crystal, system, method, remark, "core-level O 1s binding energy (from the vacuum level of the adsorbate-free surface, calibrated to one measured line) [eV]"
hydroxylated hexagonal La₂O₃(0001) (10.0 OH/nm²), "surface O atom (bonded to 2 La, and to Hf of the adsorbate; 0.2 Å below the adsorbate-free surface's top heavy atom; one of 2 alike) beside the adsorbed product of the step O-H* + O-Hf(NMe2)3* → (O)2Hf(NMe2)2* + HNMe2 (earlier: Hf(NMe2)4 binds at O-H and loses NMe2 as HNMe2), adsorbed at a surface density of 0.83 × 10¹⁴ per cm²", r2SCAN ΔSCF on r2SCAN+rVV10 geometries, "its lab check passed, but had no case like this; one of several forms of this termination; the surface is metastable, as it has a lower form; the product may have lower forms; a little less sure, as it converged slowly", 532.53